Simulation summary

Q: What does GGA-PBEsol give for AgAs2 [I4/mmm, tetragonal] (remark: doubtful: it includes the strain energy of another functional's geometry)?
A: The structural energy difference relative to the Pnnm form is 57.79 meV per atom.